We ran DFT-LDA on the (111) surface of L12 Pd3Au (9.1 Å film) (remark: doubtful) and found that its average DOS within approximately ±0.2 eV of the Fermi level is 1.496 states/eV per atom.

We ran DFT-LDA on the (110) surface of titanium(III) nitride (8.9 Å film) and found that its average DOS within approximately ±0.2 eV of the Fermi level is 0.390 states/eV per atom.

We ran DFT (PBE) on the (100) surface of MgSn (space group Pmmn) (10.6 Å film) and found that its average DOS within approximately ±0.2 eV of the Fermi level is 0.433 states/eV per atom.

When a (001) slab of AuSn4 (about 10 Å thick) is calculated with DFT (PBEsol), the average DOS within approximately ±0.2 eV of the Fermi level is 0.448 states/eV per atom.